According to GGA-PBEsol, tetragonal As3BGa2 [I-4m2] (+3% biaxial strain in the (001) plane) has a volume of 20.1 Å³ per atom.